First-principles data

Formula & System & Theory & Remark & Result \\
\hline
amorphous In-Ga-O with In:Ga = 1:5 & O atom (neighbours Ga at 1.83 Å (which has 4 O), Ga at 1.95 Å (5 O), Ga at 2.00 Å (4 O), In at 2.62 Å (6 O)), non-defective cell, melt-quench realization 5, spectrum broadened by 1 eV, photon energies calibrated using the experimental ZnO peak & r2SCAN with a full core hole & such values missed their lab check; a learned potential made the glass & O K-edge XANES onset energy at σ = 0.25 Mb 532.44 eV; O K-edge XAS centroid (528–548 eV) 538.93 eV; energy of the 1st of 3 peaks in the oxygen K-edge X-ray absorption spectrum 535.0 eV; energy position of oxygen K-edge XANES peak 2 of 3 540.5 eV; energy position of peak 3 of 3 in the O K-edge absorption spectrum 543.1 eV \\
InGaZnO4 in a low-density amorphous state at 4.75 g/cm³ & O atom (neighbours Ga at 1.83 Å (which has 4 O), Zn at 1.98 Å (4 O), In at 2.09 Å (5 O)), non-defective cell, melt-quench realization 7, spectrum broadened by 1 eV, photon energies calibrated using the experimental ZnO peak & r2SCAN with a full core hole & such values missed their lab check; a learned potential made the glass & O K-edge XANES onset energy at σ = 0.25 Mb 531.54 eV; O K-edge XAS centroid (528–548 eV) 538.61 eV; energy of the 1st of 3 peaks in the oxygen K-edge X-ray absorption spectrum 533.4 eV; energy position of oxygen K-edge XANES peak 2 of 3 536.4 eV; energy position of peak 3 of 3 in the O K-edge absorption spectrum 546.5 eV \\
amorphous In-Ga-Zn oxide (In:Ga:Zn = 2:1:3) & O atom (neighbours Zn at 2.06 Å (which has 4 O), Zn at 2.13 Å (5 O), In at 2.14 Å (5 O), In at 2.16 Å (6 O)), defect-free, quenched sample 4, 1 eV broadening, energy scale calibrated to ZnO's measured peak & LAK with a full core hole on r2SCAN geometries & such values missed their lab check; a learned potential made the glass & O K-edge XANES onset energy at σ = 0.25 Mb 531.03 eV; O K-edge XAS centroid (528–548 eV) 538.38 eV; energy of the 1st of 3 peaks in the oxygen K-edge X-ray absorption spectrum 532.4 eV; energy position of oxygen K-edge XANES peak 2 of 3 538.0 eV; energy position of peak 3 of 3 in the O K-edge absorption spectrum 540.3 eV \\
amorphous multicomponent oxide with In, Ga and Zn cations in a mole ratio of 2:3:1 & O atom (of a hydroxyl; neighbours In at 2.09 Å (which has 6 O), Ga at 2.15 Å (5 O), In at 2.29 Å (6 O); H at 0.978 Å; 0.98 Å from the defect) at interstitial H (charge +1; as a hydroxyl; nearest metals Ga at 2.5 Å, In at 2.6 Å, Ga at 2.7 Å, In at 2.9 Å and Ga at 2.9 Å), 1 eV broadening applied, energy calibrant: measured ZnO peak & r2SCAN with half a core hole & such values missed their lab check; a learned potential made the glass & O K-edge XANES onset energy at σ = 0.25 Mb 533.77 eV; O K-edge XAS centroid (528–548 eV) 540.08 eV; energy of the 1st of 2 peaks in the oxygen K-edge X-ray absorption spectrum 535.2 eV; energy position of oxygen K-edge XANES peak 2 of 2 540.5 eV \\
amorphous Ga-Zn-O with Ga:Zn = 1:5 & O atom (neighbours Zn at 1.77 Å (which has 2 O), Zn at 1.91 Å (4 O), Zn at 1.92 Å (4 O); 3.07 Å from the defect) at an O vacancy (charge +2; the missing O was bonded to 1 Ga and 2 Zn; nearest metals Ga at 1.8 Å, Zn at 2.1 Å, Zn at 2.5 Å, Zn at 3.2 Å and Zn at 3.6 Å), 1 eV broadening applied, energy calibrant: measured ZnO peak & LAK with a full core hole on r2SCAN geometries & such values missed their lab check; a learned potential made the glass & O K-edge XANES onset energy at σ = 0.25 Mb 531.00 eV; O K-edge XAS centroid (528–548 eV) 538.71 eV; energy of the 1st of 3 peaks in the oxygen K-edge X-ray absorption spectrum 532.7 eV; energy position of oxygen K-edge XANES peak 2 of 3 536.9 eV; energy position of peak 3 of 3 in the O K-edge absorption spectrum 545.0 eV \\
amorphous In-Ga oxide (In:Ga = 1:2) & O atom (neighbours In at 2.06 Å (which has 5 O), Ga at 2.06 Å (5 O), Ga at 2.07 Å (5 O), In at 2.23 Å (6 O)), defect-free, quenched sample 5, 1 eV broadening, energy scale calibrated to ZnO's measured peak & r2SCAN with a full core hole & such values missed their lab check; a learned potential made the glass & O K-edge XANES onset energy at σ = 0.25 Mb 532.01 eV; O K-edge XAS centroid (528–548 eV) 538.60 eV; energy of the 1st of 3 peaks in the oxygen K-edge X-ray absorption spectrum 533.6 eV; energy position of oxygen K-edge XANES peak 2 of 3 539.3 eV; energy position of peak 3 of 3 in the O K-edge absorption spectrum 541.2 eV \\
amorphous multicomponent oxide with In, Ga and Zn cations in a mole ratio of 1:4:1 & O atom (neighbours Ga at 1.83 Å (which has 4 O), Ga at 1.87 Å (5 O), Ga at 1.97 Å (6 O)), non-defective cell, melt-quench realization 2, spectrum broadened by 1 eV, photon energies calibrated using the experimental ZnO peak & r2SCAN with a full core hole & such values missed their lab check; a learned potential made the glass & O K-edge XANES onset energy at σ = 0.25 Mb 532.88 eV; O K-edge XAS centroid (528–548 eV) 539.08 eV; energy of the 1st of 4 peaks in the oxygen K-edge X-ray absorption spectrum 534.4 eV; energy position of oxygen K-edge XANES peak 2 of 4 537.7 eV; energy position of peak 3 of 4 in the O K-edge absorption spectrum 540.3 eV; position of the 4th of 4 absorption peaks at the O K edge 544.4 eV \\
amorphous Ga-Zn-O with Ga:Zn = 2:1 & O atom (neighbours Ga at 1.81 Å (which has 4 O), Ga at 1.84 Å (5 O), Zn at 2.06 Å (4 O); 3.53 Å from the defect) at an O vacancy (charge 0; the missing O was bonded to 2 Ga and 1 Zn; nearest metals Ga at 1.4 Å, Ga at 1.6 Å, Zn at 2.4 Å, Ga at 3.1 Å and Ga at 3.3 Å), 1 eV broadening applied, energy calibrant: measured ZnO peak & r2SCAN with half a core hole & such values missed their lab check; a learned potential made the glass & O K-edge XANES onset energy at σ = 0.25 Mb 532.39 eV; O K-edge XAS centroid (528–548 eV) 539.32 eV; energy of the 1st of 3 peaks in the oxygen K-edge X-ray absorption spectrum 536.7 eV; energy position of oxygen K-edge XANES peak 2 of 3 539.6 eV; energy position of peak 3 of 3 in the O K-edge absorption spectrum 543.1 eV \\